Simulation summary

1. Ca2MgMoO6 (#12): PBEsol mean distance from the Ca site to its 12 nearest neighbours 2.749 Å